DFT results

Crystal & Space group & System & Theory & Remark & Result \\
\hline
amorphous phase of In-Ga-Zn-O with 1:3:6 cation stoichiometry & - & In atom (neighbours O at 2.06, 2.08, 2.08, 2.18 and 2.22 Å; nearest metal Zn at 2.94 Å; 6.5 Å from the defect) at an O vacancy holding one H (charge 0; as H on metal; the missing O was bonded to 1 In and 2 Zn; nearest metals Zn at 1.8 Å, In at 2.2 Å, Zn at 2.5 Å, Zn at 2.8 Å and Zn at 3.0 Å) & LAK on r2SCAN geometries & a learned potential made the glass; it may ionize in a larger cell; this form is never the stable one in HSE06 & net s spin on the atom (in its PAW sphere) 0.003 electrons; net p spin on the atom (in its PAW sphere) 0.000 electrons; net d spin on the atom (in its PAW sphere) 0.000 electrons \\
tetragonal iridium dioxide & No. 136 & Al_O, Δμi ≤ 0 and vacancy E_f ≥ 0 as the only bounds on the rich limits, no limits from other compounds & RPBE on r2SCAN geometries & not checked against measurements & solution energy (Ir-rich, Al from bulk Al) 0.88 eV; solution energy (O-rich, Al from bulk Al) 1.79 eV \\
gaseous Ir(EtCp)⁻ & - & quartet, anion of: (ethylcyclopentadienyl)iridium & PBE0-D3(BJ)//ωB97X-D3(BJ) & - & electronic energy of the doublet relative to the quartet 0.50 eV \\
gas-phase ion-pair dissociation e⁻ + BBrI → BI⁺ + Br⁻ + e⁻ & - & - & ωB97M-V//ωB97X-D3(BJ) & not checked against measurements & thermochemical threshold energy at 0 K 8.86 eV \\
Ga adatom on free-standing monolayer GaTe & - & - & r2SCAN+rVV10 & - & most stable charge with Fermi level in mid gap 1 e \\
substitutional N on the O site in amorphous In-Ga-O (In:Ga = 3:1) & - & O site, d(Ga–O) = 1.93, 1.93 Å and d(In–O) = 2.13 Å in the defect-free cell & DD-PBE0 & a learned potential made the glass; not checked against measurements, and a related check on crystals missed; a single hole may be bound too weakly; one site in one model & transition level below conduction band (+1/0) 0.42 eV; transition level below conduction band (0/-1) 0.95 eV; transition level above valence band (+1/0) 2.59 eV; transition level above valence band (0/-1) 2.05 eV \\
diamond cubic Si & Fd-3m & Sn on Si's site next to interstitial Si, net spin 1 μB at charge +1 and 0 μB at charge 0, in a metastable form at charge +1 & HISS & one charge is never the lowest (negative U); it has rearranged away from the named sites; the pair isn't bound at some charges; this method missed its lab check & transition level above valence band (+1/0) 0.87 eV; transition level below conduction band (+1/0) 0.55 eV \\
Al2O3 on In0.5Ga0.5As(110) & - & Al atom (bonded to 5 O at 1.78 to 1.95 Å; 5.3 Å into the amorphous Al2O3 from the interface) in a stack & r2SCAN ΔSCF on HSE06 geometries & atoms' shifts narrowly missed their lab check; one small model of the interface; the alloy is an ordered stand-in; the frozen core made Al's shifts 12% off in test molecules & core-level Al 2p binding-energy shift (relative to the mean line inside the amorphous Al2O3) 0.15 eV \\